First-principles data

With DFT-HSE06, we obtain for a carbon divacancy in zinc blende SiC (charge-state-specific ground-state geometry) (remark: not checked against measurements) a V_rel (q = +1, EF = VBM) of -3.2 Å³, a ΔV_rel (q = +1, EF = EC) of -3.6 Å³, a lowest (most negative or least positive) strain derivative of the formation energy among defect orientations, (001) biaxial tension, charge state +1, Fermi level at the valence band maximum of 34 meV/%, a (dE_f/dε_∥)_max over orientations, (001) biaxial strain, tension positive, q = +1, EF = E_VBM of 75 meV/%, a dE_f/dε for uniaxial stress ∥ [110] (ε > 0 in tension, q = +1, EF = E_VBM, min. over orientations) of -94 meV/% and a maximum strain derivative of the defect formation energy over orientations, uniaxial tension along [110], charge state +1, Fermi level at the VBM of 173 meV/%.

Calculations on an O atom (bonded to 2 In and 1 Ga at 1.91 to 2.12 Å) in amorphous InGaZnO_x (In/Ga/Zn molar ratio 4/1/1) (no defects, quench #4) with r²SCAN with semicore states (remark: such values missed their lab check; a learned potential made the glass) yield a ¹⁷O quadrupole coupling constant (C_Q) of 3.28 MHz.

With LAK, we obtain for Li2CdPb (Fm-3m) (relaxed using the r2SCAN functional) an average Fermi velocity of 11.2 ×10⁵ m/s.

With B2GP-PLYP-D3(BJ)//ωB97X-D3(BJ), we obtain for the gas-phase dissociative electron attachment e⁻ + BMe2(SMe) → BMe(SMe) + CH3⁻ (remark: not checked against measurements) a minimum energy thermochemically required for the reaction at 0 K of 4.27 eV.

Calculations on the reaction RuH(PF2)* → RuH* + PF2* on Ru(0001) with RPBE//rev-vdW-DF2 (remark: this method puts whole depositions too far uphill) yield a ΔEr (each adsorbed species calculated separately) of 0.15 eV.

Calculations on the aqueous cleavage of the In-N bond of In(OH)2(H2O)-NH2 (a cluster model of InN) by acid hydrolysis with H3O⁺ (3 further explicit waters, etchant at 1 mol/L, hydrolysis) with ωB97M-V/C-PCM//B3LYP-D4 (remark: this method missed its lab check; includes the metal's uptake of water; the metal may hold too few waters) yield a G(reactant complex) − G(separated reactants) at 25 °C of -51.0 kJ/mol, a ΔG(separated reactants → TS) at 25 °C for In–N rupture of -4.7 kJ/mol and a Gibbs energy ΔG of the post-reactive complex relative to the reactants at infinite separation (25 °C) of -44.1 kJ/mol.

Calculations on rutile-phase TiO2 with 1 substitutional Sn on the Ti sublattice per 8-formula-unit supercell ((110) layer locked in plane to the SnO2 lattice, single-domain monoclinic Cm, parent rutile cell with b ≥ a, all lattice vectors held fixed, 0 K) with DFT-PBEsol (remark: the same calculation in r2SCAN+rVV10 missed its lab check; a very soft mode makes the permittivity uncertain normal to the film; the cell is polar, so this may be a frozen ferroelectric's response; undoped rutile TiO2 comes out much too soft) yield an isotropic average of the static dielectric tensor of 100, an out-of-plane static dielectric constant of 169, a static dielectric constant along a of 106, a static relative permittivity along the b axis of 106 and a c-axis static κ of 88.4.

Calculations on the reaction MoCl5 → MoCl4* + Cl* at a full inhibitor layer of aniline (bound by aniline + OH* → C6H6N* + H2O; 2.3 per nm²) on hydroxylated monoclinic ZrO2(-111), with 4.5 bridging OH per nm² (1.33 nm² cell, gas at 10 Pa) with transition-state theory on rev-vdW-DF2//r²SCAN+rVV10 (remark: not checked against measurements; an unconfirmed saddle; other bonds change too; the product can fall back, so it assumes a further step that takes 1 s; with estimated vibrations) yield a common logarithm of the net per-site reaction rate in s⁻¹ at 250 °C, competition from other reactions ignored of -0.6, a common logarithm of the net per-site reaction rate in s⁻¹ at 400 °C, competition from other reactions ignored of -3.0 and a common logarithm of the net per-site reaction rate in s⁻¹ at 550 °C, competition from other reactions ignored of -5.0.

With DFT-PBEsol, we obtain for a zb-Al0.75Sc0.25N supercell with Ca substituted at 6.25% of the cation positions and 2.08% of the N positions emptied to compensate (zero external stress, random alloy modelled by one Al33Sc12Ca3N47 SQS) (remark: not checked against measurements) a lattice constant a of 4.539 Å.

With DFT-HSE06, we obtain for polar orthorhombic Hf0.5Zr0.5O2 (space group 29) with a cation-site Ge fraction of 3.12% (stress-free, one Zr16Hf15GeO64 SQS, monodomain, 1 = long axis, 3 = polarization direction with fluorite as the nonpolar reference) (remark: not checked against measurements) a 33 component of the piezoelectric stress tensor e of -1.47 C/m², a 31 component of the piezoelectric stress tensor e of -2.25 C/m², a 32 component of the piezoelectric stress tensor e of -1.63 C/m², a 15 component of the piezoelectric stress tensor e of -0.41 C/m² and a 24 component of the piezoelectric stress tensor e of 0.69 C/m².

Calculations on one magnesium atom on an unsupported 1T-phase ZrS2 monolayer with one sulfur vacancy on the upper side with r²SCAN+rVV10 (remark: this method missed its lab check) yield an ETS − E_free atom for penetration through the sheet of 0.45 eV, an energy of the penetration transition state referenced to bulk Mg of 2.26 eV and a transition-state energy for passing through the sheet, relative to an adatom on the pristine sheet of 2.45 eV.

Calculations on the etch step (*Ge)2(*GeCl)SiCl + Cl(g) → (*Ge)2SiCl2 + *GeCl• (Cl• breaking the Si-Ge dimer bond, from the Si side; Ge in place of three of the site's Si neighbours) on (2×1)-reconstructed Si(100) carrying one Cl on every dimer atom (in-plane supercell area: 1.18 nm2) with r²SCAN+rVV10 (remark: not checked against measurements; without the halogen atom's spin-orbit coupling) yield an adsorption energy before reaction (negative if bound) of -0.28 eV.